| compound | system | theory | remark | new Si–Cl bond length in the product [angstrom] |
|---|---|---|---|---|
| dimer-reconstructed Si(100)-(2×1) surface with each dimer atom capped by one Cl | etch step Cl(g) → Cl (on its neighbour Si), with the surface's C-Si (the named bond) parted (the first reaction of Cl• near the C-Si dimer bond of (*Si)2(*SiCl)CCl; C in place of the reacting Si atom), surface unit cell of 1.18 nm² | r2SCAN+rVV10 | its electronic state is in doubt | 2.04 |